rev-vdW-DF2//r²SCAN+rVV10 run on clean (110) facet of W, reaction ZrCl4 → ZrCl3* + Cl* at a full inhibitor layer of butanethiol (bound by BuSH → C4H9S* + ½ H2; 6.1 per nm²), in-plane cell area 1.48 nm² (remark: not checked against measurements; the top may be a constrained point on the way into the layer) finished: ΔE_TS (vs. separated reactants) = 3.68 eV
transition-state theory on r²SCAN+rVV10 run on clean (111) facet of Cu, (2,4-dimethylpentadienyl)(ethylcyclopentadienyl)ruthenium adsorbed on a full inhibitor layer of 3-hexyne (bound by hexyne → C6H9* + ½ H2; 2.7 per nm²), lateral cell area 1.48 nm², under 10 Pa of gas (remark: not checked against measurements; with estimated vibrations) finished: log10 of the equilibrium fractional coverage by the intact molecule at 250 °C, ignoring reactions = -9.6
rev-vdW-DF2//r²SCAN+rVV10 run on TiN (100), bare, reaction RuO4 → RuO3* + O* at a full inhibitor layer of diethyl sulfide (bound by Et2S → C2H5S* + C2H5*; 2.2 per nm²), in-plane cell area 1.78 nm² (remark: not checked against measurements; other bonds change too) finished: E(adsorbed products) − E(separated reactants) = -5.09 eV
HSE06-D3(BJ)//r²SCAN+rVV10 run on non-crystalline HfO₂ with 6.7 surface OH groups per square nanometer, reaction O-H* + Y(MeCp)3 → O-Y(MeCp)2* + MeCpH (Y(MeCp)3 = tris(methylcyclopentadienyl)yttrium) at a full inhibitor layer of aniline (bound by aniline + OH* → C6H6N* + H2O; 4.2 per nm²), less one molecule per cell,, in-plane cell area 1.19 nm² (remark: not checked against measurements; a surface atom is drawn up, over an unknown barrier; an unconfirmed saddle; one patch of a glass that a learned potential made) finished: ΔE_TS (vs. separated reactants) = 1.62 eV, surface reaction barrier starting from the adsorbed state = 2.64 eV, transition-state energy difference between the inhibited and uninhibited surfaces (inhibited − uninhibited, each at its best site) = 2.66 eV
r²SCAN+rVV10 run on non-crystalline SiO₂ with 4.1 surface OH groups per square nanometer, reaction Mo(CO)6 → Mo(CO)5* + CO at a full inhibitor layer of (dimethylamino)dimethyl(octyl)silane (bound by SiMe2(nOct)(NMe2) + H* → SiC10H23* + C2H7N; 2.8 per nm²), in-plane cell area 1.45 nm² (remark: not checked against measurements; a higher saddle may lie on the way; an unconfirmed saddle; one patch of a glass that a learned potential made; the slab has a lower form) finished: ΔE_TS (vs. separated reactants) = 2.09 eV, surface reaction barrier starting from the adsorbed state = 2.85 eV, transition-state energy difference between the inhibited and uninhibited surfaces (inhibited − uninhibited, each at its best site) = 1.71 eV
optB88-vdW//r²SCAN+rVV10 run on bare Ru(0001), (2,4-dimethylpentadienyl)(ethylcyclopentadienyl)ruthenium adsorbed on a full inhibitor layer of ethanol (bound by EtOH → C2H5O* + ½ H2; 5.7 per nm²), 1.57 nm² cell (remark: not checked against measurements) finished: adsorption energy for molecular (undissociated) adsorption, negative if favorable = -0.77 eV
transition-state theory on rev-vdW-DF2//r²SCAN+rVV10 run on amorphous Si₃N₄ film surface with NH₂ and NH site densities of 4.3 and 4.3 nm⁻², respectively, reaction C4H11O3Si* + H2O → Si(nBu)(OH)3 + OH* at a full inhibitor layer of butyltrihydroxysilane (bound by Si(nBu)(OH)3 + NH2* → SiC4H11O3* + NH3; 3.4 per nm²), lateral cell area 1.16 nm², under 10 Pa of gas (remark: r2SCAN+rVV10 missed its lab check on layers' densities and losses; its edge-sharing tetrahedra may be unusually reactive; one patch of a glass that a learned potential made; the slab has a lower form) finished: Arrhenius activation energy of the reaction from the adsorbed state at 250 °C = 1.69 eV, log10[k(250 °C)/s⁻¹] for the adsorbed precursor state reacting = -4.5, lg(k_rev/s⁻¹), T = 250 °C = 1.4, Arrhenius activation energy for desorption of the gaseous product at 250 °C = 0.98 eV, log10 of the desorption rate constant of the gaseous product in s⁻¹ at 250 °C = 10.6, log10 of the fraction of impinging molecules that react at 250 °C = -17.2
transition-state theory on r²SCAN+rVV10 run on hydroxylated monoclinic ZrO2(-111), with 4.5 bridging OH per nm², carrying the product of O-H* + Mo(MeCp)(CO)2(NO) → O-Mo(CO)2(NO)* + MeCpH, reaction Mo(CO)2(NO)* + H2 → MoH(CO)2(NO)* + H* (with that H on an atom that held the fragment), lateral cell area 1.33 nm², under 10 Pa of gas (remark: not checked against measurements; the product can fall back, so it assumes a further step that takes 1 s; the reference surface relaxed to a lower form) finished: log10 of the site-normalized net reaction rate in s⁻¹ at 150 °C, with competing channels neglected = -2.8, log10 of the site-normalized net reaction rate in s⁻¹ at 250 °C, with competing channels neglected = -3.0, log10 of the site-normalized net reaction rate in s⁻¹ at 350 °C, with competing channels neglected = -4.1, log10 of the site-normalized net reaction rate in s⁻¹ at 450 °C, with competing channels neglected = -5.0
r²SCAN+rVV10 run on Mo(110) + (2×1)-O(3-fold hollow) at θ = 1/2, reaction Ru(EtCp)2 → C14H17Ru* + H* (by C-H scission, on the surface's metal atoms; Ru(EtCp)2 = bis(ethylcyclopentadienyl)ruthenium) at a full inhibitor layer of aniline (bound by aniline → C6H6N* + ½ H2; 3.9 per nm²), in-plane cell area 1.82 nm² finished: Bader charge of the reacting Mo atom at the transition state = 0.62 e, Bader charge of the reacting C atom at the transition state = -0.25 e, Bader charge of the reacting H atom at the transition state = -0.31 e